Computed values

We ran DFT (r2SCAN) on HfZrRuTe (P4/nmm) and found that its theoretical density is 10.42 g cm⁻³, its energy above the lowest-energy combination of other phases is 548 meV per atom, its crystal binding energy relative to isolated atoms is 5.56 eV atom⁻¹ and its density of states at the Fermi energy is 0.64 per eV per atom.